| compound | case | method | remark | result |
|---|---|---|---|---|
| bare Cu(111) | ordered monolayer of the thiol C8H18S (R-SH → RS* + ½ H2, R = octyl), 3.64 molecules per nm², 1 per cell | BEEF-vdW on rev-vdW-DF2 geometries | not checked against measurements; without the metal adatoms that real thiolates bind | reaction energy per molecule (from the uncoated surface and the gas, negative if favourable) -1.15 eV |
| clean Co(0001) single-crystal surface | ordered monolayer of the amine C4H11N (R-NH2 → RNH2*, R = butyl), 4.76 molecules per nm², 1 per cell | optB88-vdW on rev-vdW-DF2 geometries | not checked against measurements | reaction energy per molecule (from the uncoated surface and the gas, negative if favourable) -1.17 eV |
| clean Ru(0001) single-crystal surface | ordered monolayer of the amine C4H11N (R-NH2 → RNH2*, R = butyl), 4.54 molecules per nm², 2 per cell | optB88-vdW on rev-vdW-DF2 geometries | not checked against measurements | reaction energy per molecule (from the uncoated surface and the gas, negative if favourable) -1.39 eV |
| bare Mo(110) | ordered monolayer of the phosphonic acid C10H6F17O3P (R-PO(OH)2 → RPO3* + H2, R = 1H,1H,2H,2H-perfluorodecyl), 3.58 molecules per nm², 1 per cell | BEEF-vdW on rev-vdW-DF2 geometries | not checked against measurements | reaction energy per molecule (from the uncoated surface and the gas, negative if favourable) -3.76 eV; work function of the uncoated surface 4.79 eV |
| clean Cu$_2$O(111) surface | ordered monolayer of the phosphonic acid C12H24F3O3P (R-PO(OH)2 → RPO3H* + H*, R = 12,12,12-trifluorododecyl, H* on a surface anion), 3.23 molecules per nm², 1 per cell | r²SCAN+rVV10 on rev-vdW-DF2 geometries | not checked against measurements; a non-stoichiometric surface may be more stable; includes a rearrangement of the surface | reaction energy per molecule (from the uncoated surface and the gas, negative if favourable) -3.28 eV |
| α-quartz SiO$_2$(0001) with a surface concentration of geminal silanols of 9.7 × 10¹⁴ cm⁻² | ordered monolayer of the silanetriol C8H20O3Si (O-H* + R-Si(OH)3 → O-Si(OH)2R* + H2O, R = octyl), 3.25 molecules per nm², 2 per cell | optB88-vdW on rev-vdW-DF2 geometries | not checked against measurements; the silanes aren't cross-linked | reaction energy per molecule (from the uncoated surface and the gas, negative if favourable) -1.29 eV |
| bare TiN(100) | ordered monolayer of the carboxylic acid C11H5F17O2 (R-COOH → RCOO* + ½ H2, R = 1H,1H,2H,2H-perfluorodecyl), 3.2 molecules per nm², 2 per cell | rev-vdW-DF2 | not checked against measurements | reaction energy per molecule (from the uncoated surface and the gas, negative if favourable) -2.86 eV; reaction energy per area (from the uncoated surface and the gas, negative if favourable) -9.2 eV/nm²; work function of the uncoated surface 3.18 eV |
| bare monoclinic WO3(001) | ordered monolayer of the alcohol C10H5F17O (R-OH → RO* + H*, R = 1H,1H,2H,2H-perfluorodecyl, H* on a surface anion), 3.69 molecules per nm², 2 per cell | rev-vdW-DF2 | not checked against measurements; protons moved, so the layer isn't quite the equation's product | reaction energy per molecule (from the uncoated surface and the gas, negative if favourable) -1.87 eV; reaction energy per area (from the uncoated surface and the gas, negative if favourable) -6.9 eV/nm² |